Calculated properties

* Mn7ZnN2 (manganese zinc nitride) in #123: r2SCAN ε1 at 633 nm 5.3, ε2 at 633 nm 20
* SrHfRh2 in P4/mmm: r2SCAN ε1 at 633 nm -2.5, ε2 at 633 nm 12
* YAu4In3 intermetallic in #166: r2SCAN ε1 at 633 nm -12, ε2 at 633 nm 23
* Zr2V3Ru intermetallic in #166: r2SCAN ε1 at 633 nm -9.1, ε2 at 633 nm 35
* Zn2Ga5Al2 intermetallic in #46: r2SCAN ε1 at 633 nm -39, ε2 at 633 nm 35
* GaAl intermetallic in #12: r2SCAN ε1 at 633 nm -64, ε2 at 633 nm 17
* Mg3ZrRh2 intermetallic in #38: r2SCAN ε1 at 633 nm 0.42, ε2 at 633 nm 19
* Cu2Au3 intermetallic in #139: r2SCAN ε1 at 633 nm -9.4, ε2 at 633 nm 7.1
* La2Mg4RhAu in Amm2: r2SCAN ε1 at 633 nm -3.3, ε2 at 633 nm 21
* Mg3MnAu4 intermetallic in #123: r2SCAN ε1 at 633 nm -22, ε2 at 633 nm 13
* HfTi2C2 (hafnium titanium carbide) in #166: r2SCAN ε1 at 633 nm 5.4, ε2 at 633 nm 15
* Pd2AgZn3 in P4/mmm: r2SCAN ε1 at 633 nm -12, ε2 at 633 nm 5.5
* SrCoZn in Imma: r2SCAN ε1 at 633 nm -2.8, ε2 at 633 nm 18
* CaLaPdGa intermetallic in #216: r2SCAN ε1 at 633 nm 3.6, ε2 at 633 nm 13
* Pt6GaAl in P4/mmm: r2SCAN ε1 at 633 nm 12, ε2 at 633 nm 37
* MgGe2 (magnesium germanide) in #166: r2SCAN ε1 at 633 nm 16, ε2 at 633 nm 13
* Ca3LaAl8 intermetallic in #156: r2SCAN ε1 at 633 nm -5.3, ε2 at 633 nm 22
* Ca4Pt2Cu intermetallic in #166: r2SCAN ε1 at 633 nm -2.9, ε2 at 633 nm 17
* Na4AuTl intermetallic in #69: r2SCAN ε1 at 633 nm -14, ε2 at 633 nm 16
* Sr3Au4Al2 in C2/m: r2SCAN ε1 at 633 nm -6.6, ε2 at 633 nm 14
* Ca2Au17 in R-3m: r2SCAN ε1 at 633 nm -12, ε2 at 633 nm 8.4
* Ag2Au6Ge (silver gold germanide) in #65: r2SCAN ε1 at 633 nm -20, ε2 at 633 nm 9.5
* LiIrGe (lithium iridium germanide) in #129: r2SCAN ε1 at 633 nm 16, ε2 at 633 nm 16
* LaRhPdSnAs in #129: r2SCAN ε1 at 633 nm -2.2, ε2 at 633 nm 12